Calculated properties

- rutile-type iron(II) fluoride: r2SCAN+U+rVV10 net magnetization 0.00 μB/atom; vs experimental value: FeF2 (amorphous): saturation moment per atom = 1.3 μB (film, approximate; saturated at high field, below 21 K, magnetization)
- H2SiO2 (space group P41212): DFT (r2SCAN) net magnetization 0.00 μB/atom
- C14 HfFe$_2$ (space group P6$_3$/mmc, hexagonal): DFT (PBE) average volume per atom 14.2 Å^3/atom
- CoAsO4 (space group P3121): hybrid DFT (HSE06) calculated lowest direct bandgap 3.12 eV, density 3.68 g/cm3
- Rb$_3$Co$_2$O$_5$ (space group C2/m, monoclinic): r2SCAN+U density 4.13 g/cm3, E$_{compound}$ − E$_{competing}$ phases 18 meV/atom
- Cs2SiTe3 (space group C2/m): r2SCAN+rVV10 density 4.30 g/cm3, E$_{compound}$ − E$_{competing}$ phases -5 meV/atom, energy of cohesion 3.16 eV atom⁻¹
- KNiCrF6 (space group F-43m): r2SCAN+U average volume per atom 13.4 Å^3/atom
- CsLuI$_2$Cl$_2$ (space group P2/c, monoclinic): hybrid DFT (HSE06) calculated band gap E$_g$ 4.68 eV
- NbNiAl (space group Cmcm, orthorhombic): DFT (r2SCAN) average volume per atom 14.0 Å^3/atom
- CeCr$_2$B$_6$ (space group Immm, orthorhombic), spin-restricted: DFT (PBE) ΔH$_f$ -0.62 eV atom⁻¹
- tetragonal WCdRa2O6 (space group I-42m): r2SCANh ΔH$_f$ -2.28 eV atom⁻¹
- C$_2$H$_5$SCl (space group P2$_1$, monoclinic): r2SCAN+D4 net magnetization 0.00 μB/atom